DFT results

Crystal & Case & Method & Remark & Result \\
\hline
interstitial Cl in the subsurface of Si-terminated TaSi$_2$(10-12) & 1.0 Cl nm⁻², minimum-energy site for 2.15 Å ≤ depth ≤ 4.3 Å & rev-vdW-DF2 & this method missed its lab check on pure metals; metastable, as a structure with a displaced host atom lies over 1 eV lower & chlorine incorporation energy for μ_Cl = E(HCl) − ½ E(H$_2$) (gas-phase references, negative if exothermic) 6.70 eV \\
subsurface interstitial O under the stepped Rh(211) surface & 1.4 O atoms/nm², most stable site 2.15 to 4.3 Å deep & RPBE on rescaled rev-vdW-DF2 geometries & the same calculation in rev-vdW-DF2 missed its lab check on pure metals & O absorption energy relative to H$_2$O(g) − H$_2$(g) (negative if exothermic) 3.66 eV; relative energy (on-surface oxygen taken as zero) 3.40 eV \\
interstitial F in the Mo(100) subsurface & 1.3 F nm⁻², minimum-energy site for 2.15 Å ≤ depth ≤ 4.3 Å & r²SCAN+rVV10 on rescaled rev-vdW-DF2 geometries & the same calculation in rev-vdW-DF2 missed its lab check on pure metals & fluorine incorporation energy for μ_F = E(HF) − ½ E(H$_2$) (gas-phase references, negative if exothermic) 4.05 eV; relative energy (on-surface fluorine taken as zero) 5.91 eV \\
interstitial fluorine beneath the stepped Ir(211) surface & 1.4 F/nm², most stable site at depth ≤ 2.15 Å & RPBE on rescaled rev-vdW-DF2 geometries & the same calculation in rev-vdW-DF2 missed its lab check on pure metals; a host atom moved far off its site; metastable, as a structure with a displaced host atom lies lower & fluorine incorporation energy for μ_F = E(HF) − ½ E(H$_2$) (gas-phase references, negative if exothermic) 4.99 eV; relative energy (on-surface fluorine taken as zero) 5.17 eV \\
subsurface interstitial H under the Al-terminated NiAl(100) surface & 1.5 H atoms/nm², most stable site up to 2.15 Å deep & RPBE on rescaled rev-vdW-DF2 geometries & the same calculation in rev-vdW-DF2 missed its lab check on pure metals; the clean slab may be magnetic & hydrogen absorption energy E$_{abs}$ referenced to gas-phase 1/2 H$_2$ (negative values are exothermic) 0.89 eV \\
interstitial Cl in the subsurface of Si-terminated IrSi(011) & lattice parameters ordered b < a < c, 1.3 atoms nm⁻² Cl, minimum-energy site 2.15–4.3 Å into the slab & rev-vdW-DF2 & this method missed its lab check on pure metals; a whole plane shifted sideways, so it may depend on the slab's size; metastable, as a structure with a displaced host atom lies lower & chlorine incorporation energy for μ_Cl = E(HCl) − ½ E(H$_2$) (gas-phase references, negative if exothermic) 4.56 eV; relative energy (on-surface chlorine taken as zero) 5.93 eV \\
interstitial F in the Ti(0001) subsurface & 1.9 F nm⁻², minimum-energy site for 2.15 Å ≤ depth ≤ 4.3 Å & rev-vdW-DF2 & this method missed its lab check on pure metals; magnetic, but relaxed without spin & fluorine incorporation energy for μ_F = E(HF) − ½ E(H$_2$) (gas-phase references, negative if exothermic) -1.23 eV; relative energy (on-surface fluorine taken as zero) 1.69 eV \\
subsurface interstitial N under the Si/Ti-terminated Ti5Si3(0001) surface & 2.1 N atoms/nm², most stable site 2.15 to 4.3 Å deep & r²SCAN+rVV10 on rescaled rev-vdW-DF2 geometries & the same calculation in rev-vdW-DF2 missed its lab check on pure metals; the slab may have a lower magnetic state & absorption energy of N relative to NH$_3$(g) − 3/2 H$_2$(g) (negative = exothermic) -3.37 eV; relative energy (on-surface nitrogen taken as zero) -1.67 eV \\